DFT results

In-Ga-Zn oxide (amorphous, 1:4:1 metal atomic ratio), Ga atom (bonded to 4 O; 3.60 Å from the defect) at an O vacancy (charge 0; the missing O was bonded to 3 Ga; nearest metals Ga at 1.4 Å, Ga at 1.6 Å, Ga at 2.1 Å, Ga at 2.8 Å and Ga at 3.4 Å) by LAK on r2SCAN geometries (remark: such values missed their lab check; a learned potential made the glass) -> ⁷¹Ga QCC (C_Q) -17.0 MHz
monoclinic HfO2, C_O-Zr_Hf pair, charge +4, at a 3-fold site of O, C1 symmetry, local vibrational mode: the 3rd highest of 3 by RPBE at r2SCAN's lattice (remark: its lab check passed, but had no case like this; may lie within the host's longitudinal optical band) -> harmonic frequency ω 840 cm^-1
bare Ru(0001) surface, reaction [C3H7O]* + Hf(NMe2)4 → NMe2* + [C3H7O]Hf(NMe2)3 (Hf(NMe2)4 = tetrakis(dimethylamido)hafnium) at a full inhibitor layer of isopropanol (bound by iPrOH → C3H7O* + ½ H2; 3.8 per nm²), less one molecule per cell,, supercell area 1.57 nm², p_gas = 10 Pa by transition-state theory on optB88-vdW//r2SCAN+rVV10 (remark: not checked against measurements; from a constrained structure, not a true saddle; the top may be a constrained point on the way into the layer; with estimated vibrations) -> base-10 logarithm of the unimolecular rate constant from the adsorbed state in s⁻¹ at 250 °C 10.3
AlN (0001) face with adsorbed fluorine (F/top-layer Al atomic ratio = 0.75), Al atom (in C2H6Al; bonded to 2 C, and to 2 F of the surface) of reacted AlMe2Cl (split into C2H6Al (on Al and F) and Cl (on Al)), adsorbate coverage of 1.00 per nm² by r2SCAN ΔSCF on r2SCAN+rVV10 geometries (remark: its lab check passed, but had no case like this; the slab has an unscreened polarization field; the slab's own field lowers the top's lines by roughly 0.55 eV against the substrate's; other products may be lower) -> Al 2p3/2 core-level shift with respect to the substrate line 1.45 eV, ΔBE_initial(Al 2p3/2) vs. substrate peak 0.58 eV
iPrOH adsorbed on amorphous Si2N2O with 1.7 NH2, 3.4 OH and 3.4 NH per nm², non-dissociative adsorption, θ = 0.85 nm⁻² by r2SCAN+rVV10 (remark: not checked against measurements; one small patch, and a learned potential made the glass; the surface is metastable, as it has a lower form) -> adsorption energy E_ads (negative = exothermic) -0.98 eV
H-elimination step cyclo[CCHCH2CH2CHCH]* → cyclo[CCHCH2CHCHCH]* + H* on an Co(0001) slab by harmonic transition-state theory on r2SCAN+rVV10//rev-vdW-DF2 (remark: the same calculation in rev-vdW-DF2 missed its lab check on barriers) -> 200 °C forward rate constant, log10(k/s⁻¹) 10.6, 300 °C forward rate constant, log10(k/s⁻¹) 11.0, 400 °C forward rate constant, log10(k/s⁻¹) 11.3, base-10 logarithm of the per-site reverse rate constant in s⁻¹ at 300 °C and unit coverages 7.1
tetragonal (P42/nmc) Hf0.5Zr0.5O2 with Ge on 6.25% of the cation sites, clamped to the polar phase's (111) plane at +3% biaxial strain, in its own lowest orientation, one quasi-random Hf15Zr15Ge2O64 cell by r2SCAN+rVV10 (remark: the tetragonal cell is distorted, and is tetragonal only on average) -> average Bader charge per Ge atom 2.49 e, average Bader charge per Hf atom 2.73 e, average Bader charge per Zr atom 2.70 e, average Bader charge per O atom -1.35 e
Zr–N bond breaking by HF(aq) aided by H3O⁺(aq) at an oxidized zirconium nitride surface (cluster model: ZrF3-NHZr(OH)3), 3 extra explicit H2O, [preassociated etchant] = 1 M, via initial coordination of the entering group to the metal by LC-ωPBE-D3(BJ)/SMD//B3LYP-D4 (remark: this method missed its lab check; the metal has fewer neighbors than in many solids, so may react far more easily than its film; the metal may hold too few waters; ωB97M-V's barriers on metals are below measured ones; forms with a further bridge, which can be much lower, were left out) -> effective activation Gibbs energy at 25 °C (maximum rise above the lowest preceding minimum, reactants included) 66.4 kJ mol⁻¹, log10 of the Eyring rate constant per bond (s⁻¹) at 25 °C and 1 M preassociated etchant 1.2
Mg/Zr co-substituted wurtzite GaN with cation-site fractions of 12.5% Mg and 12.5% Zr, zero external stress, random alloy modelled by one Ga36Mg6Zr6N48 SQS, no domain walls by LDA (remark: not checked against measurements) -> piezoelectric tensor component e33 1.85 C m⁻², piezoelectric tensor component e31 -0.61 C m⁻², piezoelectric tensor component e15 -0.30 C m⁻², effective e31 of a clamped film -1.43 C m⁻²
HCOO adsorbed on Mo(110) already carrying 5.3 Cl adatoms per square nanometre, in-plane cell area 1.12 nm² by rev-vdW-DF2 (remark: the layer rearranges into a higher form than its reference, and a lower one may exist) -> shortest interfacial O–Mo bond, adsorbate O to surface Mo 2.10 Å, O–C bond distance in the adsorbate 1.27 Å, C–H bond distance in the adsorbate 1.10 Å
unsupported (001) nanosheet comprising 6 cationic layers of m-Hf0.5Zr0.5O2 (P21/c), Hf/Zr in alternate layers, double-sided adsorption, 1 HCl per side, cell area 27 Å² by HSE06 on r2SCAN+rVV10 geometries (remark: not checked against measurements) -> surface energy γ (mean of both faces, relative to the crystal and free HCl at 0 K) 0.42 J m⁻², E_form from bulk monoclinic P21/c and free molecular HCl at 0 K 117.5 meV per cation, energy of the parent bulk crystal relative to the bulk monoclinic (P21/c) phase 0.1 meV per cation, integral adsorption energy per HCl, starting from the uncovered film (negative for exothermic uptake) -1.854 eV
N_O in a-InGaZnO4, charge 0, with N bonded to Zn at 1.93 Å, Ga at 1.97 Å, In at 2.13 Å by r2SCAN (remark: a learned potential made the glass) -> QTAIM charge of that N atom -1.11 e